When trigonal Li$_{32}$Hf$_{16}$AsN$_{31}$ [P3m1, trigonal] is calculated with DFT (r2SCAN), the ρ is 7.34 g/cm³, the decomposition energy (negative if stable) is 50 meV/atom and the E$_{coh}$ is 5.11 eV atom⁻¹.
We ran r²SCAN+rVV10 on orthorhombic PdO$_2$ [Pnnm, orthorhombic] and found that its ρ is 6.91 g/cm³, its decomposition energy (negative if stable) is 29 meV/atom and its E$_{coh}$ is 3.86 eV atom⁻¹. Experiment gives PdO2 (rutile, P42/mnm) a density of 7.44 g/cm³ (powder, pycnometric).
When Mo2Ni3Si [P63/mmc] is calculated with DFT (r2SCAN), the ρ is 9.11 g/cm³, the E$_{coh}$ is 5.33 eV atom⁻¹ and the density of states at the Fermi level is 0.71 per eV per atom.
When cubic Nb$_6$GeTe [Pm$\bar{3}$, cubic] is calculated with DFT (r2SCAN), the ρ is 8.90 g/cm³, the decomposition energy (negative if stable) is 7 meV/atom, the E$_{coh}$ is 5.89 eV atom⁻¹ and the density of states at the Fermi level is 0.35 per eV per atom.
We ran r²SCAN+U+rVV10 on orthorhombic PdV$_2$O$_6$ [Pbam, orthorhombic] (spin-unpolarized) and found that its ρ is 4.34 g/cm³.
We ran DFT (r2SCAN) on tetragonal TaPd$_{12}$Al$_3$ [P4/mmm, tetragonal] and found that its ρ is 10.86 g/cm³, its decomposition energy (negative if stable) is 22 meV/atom, its E$_{coh}$ is 4.85 eV atom⁻¹ and its density of states at the Fermi level is 0.46 per eV per atom.
When rhombohedral SnS [R3m, rhombohedral] is calculated with r²SCAN+rVV10, the ρ is 5.10 g/cm³ and the E$_{coh}$ is 3.70 eV atom⁻¹. Experiment gives SnS (Pnma) a cohesive energy of 682 kJ/mol (heats of formation). Experiment gives SnS (herzenbergite, Pnma) a density of 5.22 g/cm³.
We ran DFT (r2SCAN) on Fe3Ni2Si3 [P63/mcm] and found that its ρ is 6.81 g/cm³, its decomposition energy (negative if stable) is 17 meV/atom, its E$_{coh}$ is 5.01 eV atom⁻¹ and its density of states at the Fermi level is 0.33 per eV per atom.
We ran DFT (r2SCAN) on Sr2MgSbO5F [Pc] and found that its ρ is 5.42 g/cm³, its decomposition energy (negative if stable) is 32 meV/atom and its E$_{coh}$ is 5.08 eV atom⁻¹.
When monoclinic BiSbO$_2$S [C2/m, monoclinic] is calculated with DFT (r2SCAN), the ρ is 6.25 g/cm³, the decomposition energy (negative if stable) is 41 meV/atom and the E$_{coh}$ is 3.73 eV atom⁻¹.
We ran DFT (r2SCAN) on monoclinic Zr$_4$N$_5$ [C2/m, monoclinic] and found that its ρ is 5.63 g/cm³, its decomposition energy (negative if stable) is 146 meV/atom, its E$_{coh}$ is 6.89 eV atom⁻¹ and its density of states at the Fermi level is 0.12 per eV per atom.
When cubic Ca$_{15}$ZnO$_{16}$ [F$\bar{4}$3m, cubic] is calculated with r²SCAN0, the ρ is 3.88 g/cm³ and the decomposition energy (negative if stable) is 480 meV/atom.